Relaxed structures from a DFT study of the reaction Ge-O-H* + SiH3(NiPr2) → Ge-O-SiH3* + HNiPr2 (next cycle's ligand exchange; following O-H* + GeCl4 → O-GeCl3* + HCl and then O-GeCl3* + H2O → O-GeCl2(OH)* + HCl and then O-GeCl2(OH)* + H2O → O-GeCl(OH)2* + HCl and then O-GeCl(OH)2* + H2O → O-Ge(OH)3* + HCl; the grafted Ge is bonded to one O of the surface) on α-cristobalite SiO2(101) with 4.9 single silanols per nm²

They can include metastable forms, forms that only their symmetry keeps from distorting, and reference structures, such as a clean host or a free molecule. Many lattices were held, and may come from another functional. Learned potentials proposed many of the starting structures, and made any amorphous part.

A slab (1 Ge, 20 H, 67 O and 33 Si atoms), relaxed in r2SCAN+rVV10 with the first 40 atoms held:
121
Lattice="12.8567 0 0 -2.0524 12.6918 0 0 0 27.5" pbc="T T F"
H 7.08 2.814 6
H 3.353 5.987 6
H -0.375 9.16 6
H 8.755 12.333 6
H 1.73 0.184 6.474
H 10.859 3.357 6.474
H 7.132 6.53 6.474
H 3.405 9.703 6.474
O 5.86 1.102 7.332
O 2.133 4.275 7.332
O 11.262 7.448 7.332
O 7.535 10.621 7.332
Si 6.589 2.542 7.355
Si 2.862 5.715 7.355
Si -0.866 8.888 7.355
Si 8.264 12.061 7.355
Si 2.254 0.294 7.843
O 9.266 0.518 7.774
Si 11.383 3.467 7.843
O 5.539 3.691 7.774
Si 7.656 6.64 7.843
O 1.812 6.864 7.774
Si 3.929 9.813 7.843
O 10.942 10.037 7.774
O 0 2.816 7.898
O 9.129 5.989 7.898
O 5.402 9.162 7.898
O 1.675 12.335 7.898
Si 5.232 0.017 8.345
O 2.383 1.84 8.29
Si 1.505 3.19 8.345
O 11.512 5.013 8.29
Si 10.634 6.363 8.345
O 7.785 8.186 8.29
Si 6.907 9.536 8.345
O 4.058 11.358 8.29
O 7.806 2.577 8.414
O 4.078 5.75 8.414
O 0.351 8.923 8.414
O 9.48 12.096 8.414
Si 5.383 4.896 8.846
Si 10.773 11.236 8.848
Si 9.104 1.718 8.852
O 10.41 2.671 8.867
O 6.682 5.854 8.864
Si 1.651 8.064 8.853
O 2.951 9.023 8.866
O -0.774 12.187 8.87
O 5.235 0.64 9.839
O 1.533 3.784 9.85
O 10.686 7.018 9.816
O 6.936 10.2 9.816
O 8.891 1.144 10.346
O 5.226 4.325 10.347
O 1.478 7.459 10.342
O 10.509 10.645 10.326
O 9.331 5.274 11.21
O 5.5 8.517 11.199
Si 4.624 0.42 11.316
Si 0.919 3.545 11.323
Si 10.049 6.723 11.263
Si 6.297 9.924 11.265
O 1.763 11.712 11.337
O 0.145 2.125 11.357
O 8.979 7.878 11.619
O 3.644 1.645 11.702
O -0.103 4.752 11.659
O 5.275 11.109 11.661
Si 11.071 10.78 11.835
Si 9.448 1.311 11.859
Si 5.767 4.565 11.854
Si 1.987 7.675 11.867
O -0.312 10.13 11.897
O 10.91 0.649 11.992
O 7.23 3.926 12.081
O 3.465 7.066 12.095
O 5.89 6.132 12.224
O 2.096 9.246 12.216
O 9.596 2.867 12.271
Si 5.003 7.476 12.343
Si 1.18 10.571 12.331
O -1.633 12.328 12.274
O 5.825 0.442 12.402
Si 12.434 1.014 12.395
O 2.094 3.602 12.439
Si 8.782 4.259 12.355
O 11.216 6.773 12.383
O 7.473 9.912 12.374
O 8.417 0.546 12.845
Si 3.461 2.822 12.805
O 4.723 3.823 12.829
Si -0.327 5.912 12.768
O 0.956 6.893 12.84
Si 8.768 9.02 12.75
O 10.068 9.982 12.827
Si 5.081 12.263 12.778
O 8.99 4.962 13.812
O 5.204 8.176 13.804
O 1.224 11.085 13.842
O 12.572 1.612 13.896
H 9.887 4.913 14.173
O -0.694 5.25 14.212
H 6.105 8.137 14.16
O 8.395 8.322 14.173
O 4.785 11.605 14.245
O 3.282 2.24 14.312
H 8.751 7.44 14.338
H 4.914 10.652 14.331
H 0.117 1.017 14.55
H -0.208 4.463 14.482
H 4.034 1.77 14.724
H 2.099 1.17 15.067
H -0.48 8.825 15.22
H 3.3 12.398 15.228
O 1.756 0.323 15.429
Ge 1.052 11.905 15.371
O 4.569 0.165 15.592
H 1.866 8.452 15.654
Si 0.615 9.028 16.203
O 0.81 10.638 16.532
H 0.273 8.376 17.484

A slab (1 Ge, 20 H, 67 O and 33 Si atoms), relaxed in r2SCAN+rVV10 with the first 40 atoms held:
121
Lattice="12.8567 0 0 -2.0524 12.6918 0 0 0 27.5" pbc="T T F"
H 7.08 2.814 6
H 3.353 5.987 6
H -0.375 9.16 6
H 8.755 12.333 6
H 1.73 0.184 6.474
H 10.859 3.357 6.474
H 7.132 6.53 6.474
H 3.405 9.703 6.474
O 5.86 1.102 7.332
O 2.133 4.275 7.332
O 11.262 7.448 7.332
O 7.535 10.621 7.332
Si 6.589 2.542 7.355
Si 2.862 5.715 7.355
Si -0.866 8.888 7.355
Si 8.264 12.061 7.355
Si 2.254 0.294 7.843
O 9.266 0.518 7.774
Si 11.383 3.467 7.843
O 5.539 3.691 7.774
Si 7.656 6.64 7.843
O 1.812 6.864 7.774
Si 3.929 9.813 7.843
O 10.942 10.037 7.774
O 0 2.816 7.898
O 9.129 5.989 7.898
O 5.402 9.162 7.898
O 1.675 12.335 7.898
Si 5.232 0.017 8.345
O 2.383 1.84 8.29
Si 1.505 3.19 8.345
O 11.512 5.013 8.29
Si 10.634 6.363 8.345
O 7.785 8.186 8.29
Si 6.907 9.536 8.345
O 4.058 11.358 8.29
O 7.806 2.577 8.414
O 4.078 5.75 8.414
O 0.351 8.923 8.414
O 9.48 12.096 8.414
Si 9.111 1.722 8.848
Si 10.773 11.237 8.846
O 10.41 2.68 8.864
Si 5.379 4.892 8.856
O 6.68 5.85 8.866
Si 1.646 8.065 8.85
O 2.955 9.015 8.87
O -0.772 12.183 8.87
O 5.266 0.628 9.843
O 1.555 3.823 9.827
O 10.692 7.016 9.815
O 6.902 10.152 9.844
O 8.957 1.145 10.345
O 1.412 7.494 10.344
O 10.491 10.655 10.324
O 5.199 4.318 10.357
O 0.209 2.054 11.217
O 9.259 5.294 11.168
Si 4.655 0.331 11.307
Si 0.934 3.501 11.277
Si 10.038 6.711 11.251
O 5.547 8.463 11.327
Si 6.325 9.886 11.328
O 1.86 11.578 11.252
O -0.131 4.66 11.645
O 9.002 7.887 11.62
O 3.612 1.501 11.695
O -0.299 10.115 11.823
Si 11.085 10.781 11.82
O 5.315 11.07 11.76
Si 9.49 1.362 11.86
Si 5.712 4.478 11.887
Si 1.934 7.614 11.868
O 3.418 6.999 11.989
O 10.953 0.722 12.086
O 7.202 3.887 12.077
O 9.616 2.925 12.245
Si 8.743 4.279 12.328
O 5.799 6.035 12.323
Si 1.186 10.531 12.285
O -1.603 12.324 12.265
O 5.823 0.349 12.425
Si 12.51 1.036 12.359
O 2.103 3.533 12.392
O 11.202 6.698 12.373
Si 4.93 7.394 12.378
O 2.05 9.161 12.354
O 7.527 9.899 12.408
O 8.432 0.62 12.815
Si 3.411 2.671 12.807
O 4.705 3.644 12.836
Si -0.359 5.812 12.76
O 0.931 6.79 12.834
Si 8.822 9.006 12.778
O 10.115 9.98 12.835
Si 5.147 12.278 12.832
O 1.12 11.221 13.741
O -0.123 1.724 13.819
O 8.943 5.007 13.777
O 4.901 8.035 13.877
H 9.835 4.943 14.15
H 0.774 1.667 14.182
O -0.731 5.13 14.191
O 8.535 8.291 14.207
O 3.055 2.058 14.261
H 8.727 7.346 14.263
H 5.743 8.177 14.325
H -0.36 4.258 14.371
O 5.053 11.794 14.372
H 4.578 10.978 14.63
H 3.673 1.459 14.721
H 3.172 9.252 14.801
H -0.838 9.187 15.234
H 5.586 0.086 15.31
O 3.263 10.055 15.336
Ge 1.918 11.196 15.295
H -1.633 11.457 15.499
O 4.652 0.092 15.592
Si -0.865 10.363 16.139
O 0.684 10.865 16.461
H -1.464 10.002 17.439

A slab (1 Ge, 20 H, 67 O and 33 Si atoms), relaxed in r2SCAN+rVV10 with the first 40 atoms held:
121
Lattice="12.8567 0 0 -2.0524 12.6918 0 0 0 27.5" pbc="T T F"
H 7.08 2.814 6
H 3.353 5.987 6
H -0.375 9.16 6
H 8.755 12.333 6
H 1.73 0.184 6.474
H 10.859 3.357 6.474
H 7.132 6.53 6.474
H 3.405 9.703 6.474
O 5.86 1.102 7.332
O 2.133 4.275 7.332
O 11.262 7.448 7.332
O 7.535 10.621 7.332
Si 6.589 2.542 7.355
Si 2.862 5.715 7.355
Si -0.866 8.888 7.355
Si 8.264 12.061 7.355
Si 2.254 0.294 7.843
O 9.266 0.518 7.774
Si 11.383 3.467 7.843
O 5.539 3.691 7.774
Si 7.656 6.64 7.843
O 1.812 6.864 7.774
Si 3.929 9.813 7.843
O 10.942 10.037 7.774
O 0 2.816 7.898
O 9.129 5.989 7.898
O 5.402 9.162 7.898
O 1.675 12.335 7.898
Si 5.232 0.017 8.345
O 2.383 1.84 8.29
Si 1.505 3.19 8.345
O 11.512 5.013 8.29
Si 10.634 6.363 8.345
O 7.785 8.186 8.29
Si 6.907 9.536 8.345
O 4.058 11.358 8.29
O 7.806 2.577 8.414
O 4.078 5.75 8.414
O 0.351 8.923 8.414
O 9.48 12.096 8.414
Si 5.383 4.897 8.846
Si 10.773 11.236 8.848
Si 9.104 1.718 8.852
O 10.41 2.671 8.867
O 6.682 5.854 8.864
Si 1.651 8.063 8.853
O 2.951 9.024 8.866
O -0.774 12.187 8.87
O 5.234 0.638 9.84
O 1.534 3.784 9.85
O 10.685 7.017 9.817
O 6.936 10.201 9.816
O 8.889 1.143 10.345
O 5.228 4.324 10.347
O 1.479 7.458 10.342
O 10.506 10.646 10.325
O 9.329 5.276 11.213
O 5.499 8.519 11.201
Si 4.626 0.423 11.318
Si 0.919 3.545 11.323
Si 10.049 6.725 11.264
Si 6.296 9.926 11.265
O 1.762 11.716 11.347
O 0.145 2.126 11.354
O 8.981 7.881 11.62
O 3.646 1.649 11.7
O -0.103 4.753 11.658
O 5.275 11.112 11.661
Si 11.071 10.781 11.832
Si 9.448 1.31 11.856
Si 5.769 4.566 11.855
Si 1.988 7.675 11.866
O -0.313 10.128 11.888
O 10.91 0.647 11.985
O 7.23 3.926 12.086
O 3.466 7.066 12.097
O 5.891 6.133 12.221
O 2.097 9.247 12.213
O 9.597 2.866 12.266
Si 5.004 7.477 12.344
Si 1.177 10.569 12.332
O -1.63 12.329 12.272
O 5.827 0.447 12.404
Si 12.433 1.014 12.391
O 2.094 3.603 12.439
Si 8.783 4.258 12.357
O 11.216 6.774 12.383
O 7.473 9.915 12.375
O 8.42 0.546 12.846
Si 3.461 2.824 12.804
O 4.722 3.827 12.83
Si -0.327 5.913 12.768
O 0.956 6.894 12.839
Si 8.769 9.024 12.751
O 10.069 9.986 12.827
Si 5.081 12.265 12.779
O 8.995 4.954 13.816
O 5.207 8.173 13.806
O 1.208 11.07 13.847
O 12.565 1.611 13.892
H 9.894 4.909 14.173
O -0.694 5.252 14.213
H 6.107 8.132 14.162
O 8.395 8.33 14.176
O 4.781 11.607 14.245
O 3.282 2.239 14.31
H 4.929 10.657 14.337
H 8.769 7.458 14.354
H 0.12 1.02 14.544
H -0.209 4.464 14.483
H 4.031 1.764 14.723
H 2.096 1.176 15.054
H -0.531 8.81 15.241
H 3.277 12.383 15.232
O 1.74 0.332 15.414
Ge 1.025 11.9 15.37
O 4.547 0.15 15.598
H 1.826 8.465 15.637
Si 0.577 9.026 16.206
O 0.758 10.639 16.532
H 0.264 8.372 17.493

A slab (1 Ge, 20 H, 67 O and 33 Si atoms), relaxed in r2SCAN+rVV10 with the first 40 atoms held:
121
Lattice="12.8567 0 0 -2.0524 12.6918 0 0 0 27.5" pbc="T T F"
H 7.08 2.814 6
H 3.353 5.987 6
H -0.375 9.16 6
H 8.755 12.333 6
H 1.73 0.184 6.474
H 10.859 3.357 6.474
H 7.132 6.53 6.474
H 3.405 9.703 6.474
O 5.86 1.102 7.332
O 2.133 4.275 7.332
O 11.262 7.448 7.332
O 7.535 10.621 7.332
Si 6.589 2.542 7.355
Si 2.862 5.715 7.355
Si -0.866 8.888 7.355
Si 8.264 12.061 7.355
Si 2.254 0.294 7.843
O 9.266 0.518 7.774
Si 11.383 3.467 7.843
O 5.539 3.691 7.774
Si 7.656 6.64 7.843
O 1.812 6.864 7.774
Si 3.929 9.813 7.843
O 10.942 10.037 7.774
O 0 2.816 7.898
O 9.129 5.989 7.898
O 5.402 9.162 7.898
O 1.675 12.335 7.898
Si 5.232 0.017 8.345
O 2.383 1.84 8.29
Si 1.505 3.19 8.345
O 11.512 5.013 8.29
Si 10.634 6.363 8.345
O 7.785 8.186 8.29
Si 6.907 9.536 8.345
O 4.058 11.358 8.29
O 7.806 2.577 8.414
O 4.078 5.75 8.414
O 0.351 8.923 8.414
O 9.48 12.096 8.414
Si 5.381 4.897 8.845
Si 1.648 8.064 8.849
Si 10.777 11.238 8.846
Si 9.104 1.716 8.855
O 10.409 2.671 8.866
O 6.683 5.851 8.866
O 2.952 9.02 8.868
O -0.773 12.191 8.868
O 5.243 0.65 9.836
O 1.546 3.796 9.842
O 10.661 7.008 9.824
O 6.949 10.179 9.824
O 8.9 1.129 10.345
O 5.204 4.33 10.345
O 1.44 7.464 10.335
O 10.55 10.647 10.328
O 5.506 8.52 11.242
Si 4.643 0.383 11.309
O 0.126 2.128 11.306
Si 0.915 3.538 11.302
O 9.341 5.288 11.28
Si 10.058 6.739 11.295
Si 6.328 9.916 11.285
O 1.812 11.655 11.277
O 3.622 1.574 11.717
O -0.094 4.745 11.652
O 9.008 7.904 11.672
O 5.315 11.114 11.66
Si 5.768 4.55 11.846
Si 1.992 7.637 11.846
Si 11.107 10.806 11.835
Si 9.45 1.297 11.861
O -0.278 10.146 11.946
O 10.918 0.639 12.003
O 7.223 3.893 12.033
O 3.468 7.003 11.991
O 2.122 9.202 12.238
O 9.597 2.856 12.255
O 5.878 6.106 12.258
Si 4.985 7.448 12.341
Si 1.238 10.551 12.314
O -1.591 12.361 12.252
O 5.825 0.406 12.41
Si 12.443 1.027 12.37
O 2.095 3.558 12.416
Si 8.764 4.237 12.374
O 11.259 6.785 12.378
O 7.495 9.892 12.397
Si 3.465 2.789 12.772
O 4.729 3.782 12.82
Si -0.312 5.895 12.773
O 0.985 6.864 12.85
Si 8.822 9.055 12.808
O 10.104 10.04 12.835
Si 5.091 12.239 12.801
O 8.424 0.535 12.854
O 5.172 8.042 13.842
O 1.389 11.156 13.795
O -0.245 1.658 13.858
O 8.858 4.858 13.867
H 4.98 8.972 14.012
H 9.735 5.051 14.221
O -0.661 5.217 14.21
O 4.85 11.493 14.223
O 3.332 2.213 14.304
O 8.691 8.443 14.295
H -0.307 4.338 14.385
H 0.18 1.082 14.514
H 7.918 7.902 14.482
H 4.065 11.731 14.739
H 4.048 2.454 14.902
H 2.274 1.101 15.006
O 1.805 0.319 15.381
Ge 0.884 11.682 15.367
H 0.425 9.534 16.01
O 2.452 12.193 16.012
O 0.15 10.411 16.3
H 4.821 1.927 16.778
Si 4.866 0.518 17.259
H 6.238 0.21 17.707
H 3.895 0.37 18.367
